Simulation summary

- O vacancy with added H and OH near the interface of SiO2 on the polar faces of 4H-SiC, 0.9 Å into the amorphous SiO2 from interface 1, the Si face (0001) of 4H-SiC against SiO2: TASK (remark: one site in one model; a lower structure may be missing; the same calculation in HSE06 missed its lab check) ε(+2/+1) − E_VBM, 4H-SiC 0.44 eV, ε(+1/0) − E_VBM, 4H-SiC 1.78 eV